First-principles data

At the r2SCAN level, a Ga atom (bonded to 4 O; to 5 O without the defect; 2.36 Å from the defect) at an O vacancy holding two H (charge +2; as one H on metal and a hydroxyl; the missing O was bonded to 3 In and 1 Ga; nearest metals In at 2.1 Å, In at 2.2 Å, Ga at 2.4 Å, In at 2.4 Å and Ga at 3.7 Å) in In-Ga-Zn oxide (amorphous, 3:2:1 metal atomic ratio) (remark: not checked against measurements; a learned potential made the glass; without the cell's charged background, about 0.2 eV higher per unit of positive charge; with the core hole its sign may differ) shows an initial-state Ga 1s binding-energy shift (relative to its element's mean in the defect-free film) of 0.22 eV and an initial-state Ga 1s binding-energy shift (relative to the same atom without the defect) of 0.24 eV.

At the r2SCAN level, a Ga atom (bonded to 5 O; 2.36 Å from the defect) at an O vacancy holding one H (charge +1; as H on metal; the missing O was bonded to 3 Ga; nearest metals Ga at 1.9 Å, Ga at 2.1 Å, Ga at 2.4 Å, Ga at 3.4 Å and Ga at 3.6 Å) in amorphous In-Ga oxide (In:Ga = 1:5) (remark: not checked against measurements; a learned potential made the glass; includes a lasting rearrangement of the glass; without the cell's charged background, about 0.2 eV higher per unit of positive charge; with the core hole its sign may differ) shows an initial-state Ga 1s binding-energy shift (relative to its element's mean in the defect-free film) of 0.19 eV and an initial-state Ga 1s binding-energy shift (relative to the same atom without the defect) of 0.51 eV.

At the r2SCAN level, a Ga atom (neighbours O at 1.87, 1.87, 1.89, 2.01 and 2.16 Å; nearest metal Zn at 2.83 Å; 2.48 Å from the defect) at an O vacancy (charge +2; the missing O was bonded to 2 Ga and 1 Zn; nearest metals Ga at 2.5 Å, Zn at 2.7 Å, Ga at 2.7 Å, Ga at 2.9 Å and Ga at 3.1 Å) in In-Ga-Zn oxide (amorphous, 1:2:1 metal atomic ratio) (remark: not checked against measurements; a learned potential made the glass; without the cell's charged background, about 0.2 eV higher per unit of positive charge; with the core hole its sign may differ) shows an initial-state Ga 1s binding-energy shift (relative to its element's mean in the defect-free film) of 0.74 eV and an initial-state Ga 1s binding-energy shift (relative to the same atom without the defect) of 0.67 eV.

At the r2SCAN level, a Ga atom (bonded to 4 O; 3.12 Å from the defect) at an O vacancy (charge +2; the missing O was bonded to 1 Ga and 3 Zn; nearest metals Zn at 2.1 Å, Zn at 2.3 Å, Zn at 2.5 Å, Ga at 3.1 Å and Zn at 3.3 Å) in amorphous gallium-zinc oxide (1:2 Ga:Zn) (remark: not checked against measurements; a learned potential made the glass; includes a lasting rearrangement of the glass; without the cell's charged background, about 0.2 eV higher per unit of positive charge; with the core hole its sign may differ) shows an initial-state Ga 1s binding-energy shift (relative to its element's mean in the defect-free film) of 0.25 eV and an initial-state Ga 1s binding-energy shift (relative to the same atom without the defect) of 0.42 eV.